First-principles data

When AuAsO2 (P21/m) (+0.8% biaxial strain in the (001) plane) is calculated with r2SCAN (remark: doubtful: this method may have relaxed the cell to another structure than the given one), the static dielectric constant κ is 13.6.
When GaPtZrLi (F-43m) is calculated with PBEsol, the static dielectric constant κ is 25.0.
We ran r2SCAN on Al₈CdCaO₁₄ (C2) (+0.75% uniaxial strain along [010]) and found that its static dielectric constant κ is 9.3.
When PtHfSr₂O₆ (C2/m) is calculated with r2SCAN, the static dielectric constant κ is 18.2.